Y3W2N6 (I4/mmm)
functional: r²SCAN
yttrium 4d density of states at the Fermi energy per eV per yttrium atom: 0.16
tungsten 5d density of states at the Fermi energy per eV per tungsten atom: 0.59
nitrogen 2p density of states at the Fermi energy per eV per nitrogen atom: 0.099